With DFT (r2SCAN), we obtain for Ti2Ta2Nb2C3 (C2/m) (-1.5% axial strain in the [100] direction) a volume of 13.7 Å³/atom.
Calculations on BaAgN (C2/c) (+2.4% axial strain in the [010] direction) with DFT (r2SCAN) yield a volume of 22.9 Å³/atom.